Computed values

PET-OMat-S+D3(BJ) (machine-learned potential) gives rhombohedral In3Al2As3Bi2 (space group #160) a lowest ω_opt(Γ) (< 0 if imaginary) of 21.18 cm^-1.
HSE06 gives monoclinic ZnLa2 intermetallic (space group #15) (on the lattice of MgLa2) a computed energy band gap of 0.00 eV.